optB88-vdW predicts that ZrTi₅S₈ in Cmmm, No. 65 (+1.5% uniaxial deformation along [001]) has a density of states N(E) averaged over approximately E_F ± 0.4 eV of 0.760 states/eV per atom. r2SCAN meta-GGA predicts that InSb in Cmcm (+0.5% biaxial strain in the (010) plane) has a density of states N(E) averaged over approximately E_F ± 0.4 eV of 0.381 states/eV per atom, a ΔE vs. the undeformed cell of 0.407 meV/atom and an average of the two in-plane principal stresses (tension taken as positive) of 0.351 GPa.